Simulation summary

Task: estimate the HSE06 result for oxygen vacancy (V_O) in amorphous InGaZnO4 quenched at 3 K/ps (mean over 3 sites with 2 In + 1 Ga around the O site, Fermi level at the conduction band minimum, against ½O2) (remark: a learned potential made the glass; not checked against measurements; some of its traps are shallow in r2SCAN, and may ionise in a larger cell).
Answer: E^f (q = 0) 3.23 eV

Task: estimate the rev-vdW-DF2 result for CH3CH2CH on the (10-11) surface of ruthenium (remark: this method missed its lab check; some starts fell apart, so it may be short-lived).
Answer: formation energy relative to CH4(g) and H2(g) 1.22 eV

Q: What does r2SCAN+rVV10//rev-vdW-DF2 give for NH adsorbed on Ir(211) (remark: the same calculation in rev-vdW-DF2 missed its lab check)?
A: The formation energy relative to NH3(g) and H2(g) is -0.44 eV.

Task: estimate the RPBE//rev-vdW-DF2 result for tailed-C7 adsorbed on Rh(111) (tailed-C7: a ring of six bare carbon atoms with a seventh on it) (remark: the same calculation in rev-vdW-DF2 missed its lab check).
Answer: formation energy relative to CH4(g) and H2(g) 15.42 eV

Q: What does rev-vdW-DF2 give for CH3C(CH3)N on the (321) surface of molybdenum (remark: this method missed its lab check)?
A: The formation energy referenced to gas-phase CH4, NH3 and H2 is 0.78 eV.

Q: What does HSE06 give for F at an interstitial site in amorphous In-Ga-Zn oxide (In:Ga:Zn = 1:3:2 at. ratio) (at a site where it rests at charge -1 as a fluoride ion, with F bonded to In at 2.24 Å, Ga at 2.26 Å, Fermi level at the conduction band minimum, against ½F2) (remark: a learned potential made the glass; not checked against measurements; one site in one model)?
A: The E^f (q = -1) is -3.45 eV.

Task: estimate the optB88-vdW//rev-vdW-DF2 result for SiH2OCH(CH3)2 adsorbed on the Si-terminated C54 TiSi2(111) surface (remark: the same calculation in rev-vdW-DF2 missed its lab check).
Answer: formation energy with CH4(g), H2O(g), SiH4(g) and H2(g) as reference species 0.41 eV